First-principles data

According to r²SCAN+rVV10//rev-vdW-DF2, adsorbed HI on the Mo–Si-terminated t-MoSi2(110) surface (t = tetragonal) (remark: the same calculation in rev-vdW-DF2 missed its lab check on binding energies) has an adsorption free energy in the harmonic approximation at 200 °C and 10 Pa of 0.25 eV, an adsorption free energy in the harmonic approximation at 300 °C and 10 Pa of 0.47 eV and an adsorption free energy in the harmonic approximation at 400 °C and 10 Pa of 0.68 eV.
At the G0W0@ωB97X-D3(BJ)//ωB97X-D3(BJ) level, gaseous CrO2 (name: chromium dioxide) (remark: not checked against measurements) shows an E_B of occupied level 1 (numbered from the HOMO, degenerate levels grouped) of 10.2 eV, an E_B of occupied level 2 (numbered from the HOMO, degenerate levels grouped) of 10.9 eV, an E_B of occupied level 3 (numbered from the HOMO, degenerate levels grouped) of 11.2 eV, an E_B of occupied level 4 (numbered from the HOMO, degenerate levels grouped) of 11.8 eV, an E_B of occupied level 5 (numbered from the HOMO, degenerate levels grouped) of 12.3 eV and an E_B of occupied level 6 (numbered from the HOMO, degenerate levels grouped) of 13.0 eV.
According to r²SCAN+rVV10, the etch step H(g) → H (on the site's neighbour Ge), with the surface's Ge-Ge parted (the first reaction of H• near the Ge-Ge back bond of (*Ge)2(*GeBr)GeBr) on Ge(100)-(2×1), with one Br on each dimer atom (1.28 nm² cell) (remark: the saddle may be that of another motion) has a transition-state shift in the cell's outward dipole moment, referenced to the surface before the step of 0.00 e Å, a Hirshfeld partial charge on the reacting germanium in the transition state of -0.01 e and a Hirshfeld partial charge on the reacting hydrogen in the transition state of -0.04 e.
At the r²SCAN+rVV10 level, the band of the Hf-O stretch of O bonded to Hf and Mo (mixed with the antisymmetric Hf-O stretch of OH bonded to two Hf; one mode per cell) at the reacting site after the step O-H* + MoO2Cl2 → O-MoO2Cl* + HCl on hydroxylated m-HfO2(001) surface at a bridging OH coverage of 7.6 nm⁻² (simulation cell of 1.1 nm²) (remark: the product may have lower forms; less sure, as it couples to atoms that were held) shows a relative contribution of the named vibration to the band of 30 %.
At the rev-vdW-DF2 level, F-doped Ru(10-11) (one substitutional F in the topmost layer) (off-site relaxation of F) shows a z(F) − z(top atoms of clean surface) of 1.42 Å, a F displacement from the ideal lattice site of 2.31 Å, a nearest F–Ru separation of 2.09 Å, a Bader charge on F of -0.62 e and a largest host-lattice atomic displacement u_max of 0.08 Å.
At the r²SCAN+rVV10 level, a substrate-free film of 6 cation layers cut parallel to (0001) from a wurtzite-type GaN crystal (P63mc) (2 by 2 cell, the positive face taking up 2 F⁻ and the negative face the same number of H⁺ for every 35 Å²) (remark: not checked against measurements) shows a mean cation–N bond length for 4-coordinate N on the positively polarized surface of 1.93 Å and an average net atomic charge (Bader) of nitrogen with 4 cation neighbors at the polarization's positive face of -1.60 e.
At the r²SCAN ΔSCF on r²SCAN+rVV10 geometries level, an O atom (in C11H10Co2O5; bonded to C, and to W of the surface; one of 2 alike) of the adsorbed product of the step CCTBA → CO* + C11H10Co2O5* (CCTBA dissociates at its Co-C bond) on W(110) (clean surface) (adsorbate coverage of 0.88 per nm²) (remark: its lab check passed, but had no case like this; the product may have lower forms) shows an O 1s BE (vs. E_F, one-point calibration to experiment) of 530.77 eV.
According to r²SCAN+rVV10//rev-vdW-DF2, the reaction 2 Co(iPr-dad)2(g) + SiHCl3(g) → Co2Si(s) + 21/2 C2H4(g) + 8 HCN(g) + 3 CH4(g) + 3 HCl(g) (iPr-dad: 1,4-diisopropyl-1,4-diazabutadiene) (remark: this method missed its lab check, putting depositions too far uphill) has a reaction energy without zero-point or thermal corrections of 21.75 eV, a Gibbs free energy change at 200 °C for gaseous reactants and products each at 1 bar of 3.30 eV, a Gibbs free energy change at 300 °C for gaseous reactants and products each at 1 bar of -0.11 eV and a Gibbs free energy change at 400 °C for gaseous reactants and products each at 1 bar of -3.50 eV.
According to PBEsol at r²SCAN's lattice, a pair made of a substitutional Si impurity at the Al site and a substitutional C impurity at the Al site in alpha-alumina (R-3c) (C3-symmetric defect with net charge +1) has a mean separation of the defect's carbon atom from 3 neighbouring oxygen atoms of 1.395 Å and a mean separation of the defect's silicon atom from 3 neighbouring oxygen atoms of 1.766 Å.
According to DFT-r2SCAN, polar orthorhombic (Pca21) Hf0.5Zr0.5O2 with Y on 12.5% of the cation sites and compensating vacancies on 3.12% of the O sites (clamped to the polar phase's (111) plane at 0% biaxial strain, in its own lowest orientation, one quasi-random Hf14Zr14Y4O62 cell) (remark: not checked against measurements) has a pseudocubic short-axis length of 5.099 Å, an intermediate edge length of the pseudocubic cell of 5.147 Å and a longest edge of the pseudocubic cell of 5.264 Å.
At the CCSD(T)//ωB97X-D3(BJ) level, the gas-phase ligand-exchange reaction ReF6 + Zn(C2H5)2 → Re(C2H5)F5 + Zn(C2H5)F (remark: not checked against measurements; strong spin-orbit coupling is left out) shows a ΔH of reaction at 298 K of -52.6 kJ mol⁻¹.
At the harmonic transition-state theory on RPBE//rev-vdW-DF2 level, the reaction RhO(acac)* → RhO* + acac* on Rh(100) (acac: acetylacetonate) shows a log10 of the forward rate constant in s⁻¹ at 200 °C of 4.3, a log10 of the forward rate constant in s⁻¹ at 300 °C of 5.8, a log10 of the forward rate constant in s⁻¹ at 400 °C of 6.8 and a log10(k_rev/s⁻¹) at 300 °C, per site at unit coverages of 7.1.
According to DFT-HSE06, Bi on Se's site in gamma-InSe (R3m) (on the 3a site with 3 In neighbours at a mean 2.65 Å) (remark: not checked against measurements) has a most positive stable charge of 0.00 e and a lowest stable defect charge state of -1 e.
According to HSE06 ΔSCF on r²SCAN+rVV10 geometries, a surface Al atom (bonded to 3 N, and to C of the adsorbate; 1.6 Å below the adsorbate-free surface's top heavy atom) beside reacted GaMe3 (split into C2H6Ga (on Al and F) and CH3 (on Al)) on F/AlN(0001) at θ = 0.75 F per surface Al (adsorbate coverage of 1.00 per nm²) (remark: its lab check passed, but had no case like this; the slab has an unscreened polarization field; the slab's own field lowers the top's lines by roughly 0.55 eV against the substrate's; its calibration, in a metal, may not carry over; other products may be lower) has a BE(Al 2p3/2) relative to E_vac of the surface prior to adsorption (single-line experimental calibration) of 79.12 eV.
At the DFT-HSE06 level, H interstitial in amorphous In-Zn-O (In:Zn = 1:3) (Fermi energy at E_C, chemical potential set by ½H2) (remark: a learned potential made the glass; not checked against measurements) shows a std. dev. of formation energy over sites, q = +1 of 0.22 eV.
According to DFT-HSE06, a V_As–F complex near the interface of Al2O3 with In-terminated InAs(001) (2.0 Å into InAs from interface 1 (cation-terminated top (001) face of InAs, in contact with Al2O3)) (remark: one site in one model; includes a wider rearrangement of the stack; the defect moves or rebonds away from this site; its depth differs with its charge; not checked against measurements) has an E_b (>0 bound) vs. interstitial F at 7.3 Å in InAs, E_F = E_VBM(InAs) of 1.1 eV and a dissociation energy to interstitial F 7.3 Å inside the InAs, Fermi level at the middle of the InAs band gap of 1.24 eV.
At the DFT-r2SCAN level, a free-standing 0.58 nm diameter [2-1-10] nanowire of Ta2N (P-3m1) (6 atoms per repeat, as Ta4N2) (remark: magnetic here, unlike the bulk, perhaps spuriously) shows an average change in bond distances from the unrelaxed bulk cut to the optimized geometry of -0.7 % and a maximum internuclear distance across the wire of 4.6 Å.
According to DFT-r2SCAN, an N atom (bonded to 5 Ti at 2.00 to 2.33 Å; 2.9 Å from the defect's centre; in the electrode's outer plane) at interstitial Cl (2.3 Å into the monoclinic ZrO2(010) from the electrode's outer plane) in a stack of monoclinic ZrO2(010) between TiN(001) electrodes with 5.5 more O per nm² (remark: one small model of the interface) has a ground-state net Bader charge on the nitrogen atom of -1.62 e.
At the ωB97X-D3(BJ) level, the gas-phase protolysis MoH2(EtCp)2 + HI → MoH(EtCp)2I + H2 shows a reaction entropy ΔS_r (298 K, 1 bar) of -34.7 J/(mol K) and a reaction zero-point energy change ΔE_ZPE of -3.3 kJ mol⁻¹.
At the RPBE level, substitutional Sn on Cu sites at the θ-CuAl2 (112)[1-10] symmetric tilt boundary (areal solute density 1.21 atoms/nm²) (remark: not checked against measurements; may include another fault beside the boundary; a lower structure may exist) shows a segregation energy relative to the equivalent site in bulk CuAl2 (negative if bound), most stable site of -0.35 eV.
According to DFT-r2SCAN, wurtzite GaN co-doped with Zn (16.7% of cation sites) and Hf (16.7% of cation sites) ((0001) film with ε_xx = ε_yy = +2% in the film plane, one Ga32Zn8Hf8N48 SQS supercell, all dipoles reversed together via the layered hexagonal structure) (remark: the same calculation in r2SCAN+rVV10 missed its lab check; real films switch at far lower fields) has an intrinsic coercive field for forward switching, from the steepest slope of the energy path of 24.7 MV/cm and an intrinsic coercive field for backward switching, from the steepest slope of the energy path of 24.6 MV/cm.
According to LAK on r²SCAN geometries, an O atom (bonded to 3 In and 1 Zn; 3.72 Å from the defect) at interstitial H (charge -1; as a hydroxyl; nearest metals Zn at 2.4 Å, Zn at 2.4 Å, Zn at 2.5 Å, In at 2.5 Å and In at 3.1 Å) in a-In-Zn-O (cation ratio In:Zn = 5:1) (remark: such values missed their lab check; a learned potential made the glass; metals trap two of the electrons, and in HSE06 such forms are almost never as stable as charge +1; includes a lasting rearrangement of the glass) has a ¹⁷O quadrupole coupling constant (C_Q) of 1.91 MHz.
At the LAK on r²SCAN geometries level, an O atom (bonded to 3 Ga; 3.00 Å from the defect) at an O vacancy (charge 0; the missing O was bonded to 2 Ga and 1 Zn; nearest metals Ga at 1.4 Å, Ga at 1.7 Å, Zn at 2.3 Å, Ga at 3.1 Å and Ga at 3.1 Å) in a-Ga-Zn-O (cation ratio Ga:Zn = 2:1) (remark: such values missed their lab check; a learned potential made the glass) shows a ¹⁷O quadrupole coupling constant (C_Q) of 5.28 MHz.
At the HISS level, C substituting for Si close to the interface between SiO2 and 4H-SiC(1-100) (d = 0.3 Å into 4H-SiC (interface 2), bonds to 3 C + 1 O) (remark: one site in one model; one charge is only metastable; the same calculation in HSE06 missed its lab check) shows a 0/-1 trap level above the valence band edge of 4H-SiC of 3.92 eV, a 0/-2 trap level above the valence band edge of 4H-SiC of 3.96 eV and a -1/-2 trap level above the valence band edge of 4H-SiC of 4.01 eV.